First-principles data

Crystal	Symmetry	Case	Method	Surface energy [J/m²]
Hf3GeC2	P63/mmc	(0001) surface	r²SCAN	2.36